First-principles data

## RuCl2(CO) adsorbed on Al-terminated RuAl(100)
rev-vdW-DF2 results
r_max(Ru–Cl), adsorbate-internal bonds: 2.68 angstrom